Computed values

| Crystal | Space group | System | Functional | Result |
|---|---|---|---|---|
| Ba2Pt3Sb3Sr | R32, no. 155 | (10-10) facet, 6.8 Å thin film | DFT (r2SCAN) | density of states within about 0.2 eV of the Fermi level 0.388 states/eV per atom |
| B2C2Y | P4/mbm, no. 127 | neutral V(C), 40 atoms per supercell, pure elements as reference | DFT (r2SCAN) | formation energy 3.58 eV |
| AgAl3Cu4Pt2 | Cm, no. 8 | (010) facet, 8.4 Å thin film | MACE-MPA-0 (machine-learned potential) | surface energy 1.12 J/m² |
| Fe5Mn | C2/m, no. 12 | (100) facet, 10.2 Å thin film | DFT (PBEsol) | magnetic moment 1.98 μB per atom |